Crystal; Symmetry; Theory; E_mix (ref. Hf4PtCu and Zr4PtCu, both Cmmm) [meV per atom]
monoclinic Hf2Zr2PtCu; Pm; MACE-MPA-0 (machine-learned potential); 5.125